compound & symmetry & method & a [Å] & unit cell dimension c [Å] \\
\hline
ordered In0.4Ga0.6Sb & I-4m2 & r2SCAN & 4.455 & 31.56 \\